DFT results

WC gives tetragonal LiNiP (lithium nickel phosphide) [P4/nmm, no. 129] (remark: doubtful: it includes the strain energy of another functional's geometry) an energy of formation of -0.63 eV/atom.
DFT (LDA) gives RuNiAg2 [Fm-3m] (remark: doubtful: it includes the strain energy of another functional's geometry) an energy of formation of 0.67 eV/atom.
DFT-r2SCAN predicts that tetragonal ZrIrCuZn intermetallic [I-4m2, no. 119] has an energy of formation of -0.44 eV/atom.
SCAN predicts that hexagonal Hf2Nb2Al3 intermetallic [P6/mmm, no. 191] has an energy of formation of -0.28 eV/atom.
SCAN gives trigonal V2Ta intermetallic [P-3m1, no. 164] (remark: doubtful: it includes the strain energy of another functional's geometry) an energy of formation of 0.05 eV/atom.
DFT-HSE06 predicts that tetragonal barium tetrafluorostannate (BaSnF4) [P4/mmm, no. 123] (remark: doubtful: it includes the strain energy of another functional's geometry) has an energy of formation of -3.11 eV/atom.
PET-OMAD-S (machine-learned potential) predicts that HfSnS4 [Pnc2] has an energy of formation of -0.87 eV/atom.
DFT (LDA) gives Au2HgSnSeTe3 [Cm] (remark: doubtful: it includes the strain energy of another functional's geometry) an energy of formation of -0.07 eV/atom.